AgGaS2 [R-3m] / GGA-PBEsol / compression modulus 94 GPa; vs experimental value: AgGaS2 (I-42d): bulk modulus 66.8 GPa